Computed values

Q: What does PBEsol ΔSCF on r2SCAN+rVV10 geometries give for a surface O atom (bonded to 2 Si, and to Al of the adsorbate; 1.0 Å below the adsorbate-free surface's top heavy atom) beside reacted AlHMe2 (split into C2H6Al (on O) and H (on Si)) on amorphous SiO₂ with 4.1 OH groups/nm² (coverage 0.69 per nm²) (remark: its lab check passed, but had no case like this; one small patch, and a learned potential made the glass; the surface is metastable, as it has a lower form; other products may be lower)?
A: The O 1s BE (vs. E_vac of the adsorbate-free surface, one-point calibration to experiment) is 539.12 eV and the XPS chemical shift of O 1s from the substrate component is 0.96 eV.

Task: estimate the HSE06 ΔSCF on r2SCAN+rVV10 geometries result for a surface O atom (bonded to 2 H and 2 Al; donating an H bond to Br, donating 2 H bonds to O; level with the adsorbate-free surface's top heavy atom) beside reacted HBr (split into Br (with no bond to the surface) and H (on O)) on hydroxylated α-Al2O3(0001), with 15.3 bridging OH per nm² (coverage 0.73 per nm²) (remark: its lab check passed, but had no case like this; other products may be lower).
Answer: O 1s BE (vs. E_vac of the adsorbate-free surface, one-point calibration to experiment) 537.40 eV and XPS chemical shift of O 1s from the substrate component 3.24 eV

Task: estimate the PBEsol ΔSCF on r2SCAN+rVV10 geometries result for a surface O atom (bonded to 2 Hf, and to Hf of the adsorbate; 0.7 Å below the adsorbate-free surface's top heavy atom) beside the adsorbed product of the step (O)2Hf(NEtMe)2* + H2O → (O)2Hf(NEtMe)(OH)* + HNEtMe (earlier: Hf(NEtMe)4 binds at O-H and loses NEtMe as HNEtMe, then the grafted group loses NEtMe as HNEtMe to another O-H) on hydroxyl-covered monoclinic HfO₂(-111) with OH densities of 2.3 nm⁻² (terminal) and 2.3 nm⁻² (bridging) (coverage 0.76 per nm²) (remark: its lab check passed, but had no case like this; the product may have lower forms).
Answer: O 1s BE (vs. E_vac of the adsorbate-free surface, one-point calibration to experiment) 535.26 eV and XPS chemical shift of O 1s from the substrate component -0.08 eV